When Ti3Co4Cu (R-3m) is calculated with r2SCAN meta-GGA, the Drude plasma frequency is 3.13 eV, the Fermi-surface rms average of v_F is 3.36 ×10⁵ m/s, the resistivity–mean free path product (ρλ) is 18.1 ×10⁻¹⁶ Ω m², the ħω_p,min is 3.04 eV, the largest principal value of ω_p is 3.17 eV and the electrical resistivity times electron mean free path (ρ·λ) for transport along the best axis is 17.9 ×10⁻¹⁶ Ω m². We ran r2SCAN meta-GGA on YPd15In4 (P4/mmm) and found that its Drude plasma frequency is 3.68 eV, its Fermi-surface rms average of v_F is 3.52 ×10⁵ m/s, its resistivity–mean free path product (ρλ) is 15.1 ×10⁻¹⁶ Ω m², its ħω_p,min is 2.54 eV, its largest principal value of ω_p is 4.13 eV and its electrical resistivity times electron mean free path (ρ·λ) for transport along the best axis is 12.2 ×10⁻¹⁶ Ω m². We ran r2SCAN+rVV10 on La4PNTe2 (P2/m) and found that its Drude plasma frequency is 2.46 eV, its Fermi-surface rms average of v_F is 3.80 ×10⁵ m/s, its resistivity–mean free path product (ρλ) is 33.4 ×10⁻¹⁶ Ω m², its ħω_p,min is 1.57 eV, its largest principal value of ω_p is 3.03 eV and its electrical resistivity times electron mean free path (ρ·λ) for transport along the best axis is 22.7 ×10⁻¹⁶ Ω m². When Ta3Te2Se4 (P-6m2) is calculated with r2SCAN+rVV10, the Drude plasma frequency is 1.86 eV, the Fermi-surface rms average of v_F is 2.64 ×10⁵ m/s, the resistivity–mean free path product (ρλ) is 40.8 ×10⁻¹⁶ Ω m², the ħω_p,min is 0.74 eV, the largest principal value of ω_p is 2.21 eV and the electrical resistivity times electron mean free path (ρ·λ) for transport along the best axis is 28.8 ×10⁻¹⁶ Ω m². We ran r2SCAN meta-GGA on YAu2Al3 (P6/mmm) and found that its Drude plasma frequency is 5.44 eV, its Fermi-surface rms average of v_F is 9.22 ×10⁵ m/s, its resistivity–mean free path product (ρλ) is 15.7 ×10⁻¹⁶ Ω m², its ħω_p,min is 5.07 eV, its largest principal value of ω_p is 5.62 eV and its electrical resistivity times electron mean free path (ρ·λ) for transport along the best axis is 14.3 ×10⁻¹⁶ Ω m². When Ba3Ni2Zn (Pnma) is calculated with r2SCAN meta-GGA, the Drude plasma frequency is 1.39 eV, the Fermi-surface rms average of v_F is 1.96 ×10⁵ m/s, the resistivity–mean free path product (ρλ) is 54.1 ×10⁻¹⁶ Ω m², the ħω_p,min is 1.20 eV, the largest principal value of ω_p is 1.69 eV and the electrical resistivity times electron mean free path (ρ·λ) for transport along the best axis is 39.1 ×10⁻¹⁶ Ω m². We ran r2SCAN meta-GGA on Rh2HfSn (I4/mmm) and found that its Drude plasma frequency is 2.84 eV, its Fermi-surface rms average of v_F is 4.19 ×10⁵ m/s, its resistivity–mean free path product (ρλ) is 28.0 ×10⁻¹⁶ Ω m², its ħω_p,min is 2.03 eV, its largest principal value of ω_p is 3.99 eV and its electrical resistivity times electron mean free path (ρ·λ) for transport along the best axis is 16.8 ×10⁻¹⁶ Ω m². We ran r2SCAN meta-GGA on Y2IrPd (P4/mmm) and found that its Drude plasma frequency is 5.34 eV, its Fermi-surface rms average of v_F is 7.32 ×10⁵ m/s, its resistivity–mean free path product (ρλ) is 13.1 ×10⁻¹⁶ Ω m², its ħω_p,min is 4.63 eV, its largest principal value of ω_p is 5.66 eV and its electrical resistivity times electron mean free path (ρ·λ) for transport along the best axis is 11.8 ×10⁻¹⁶ Ω m².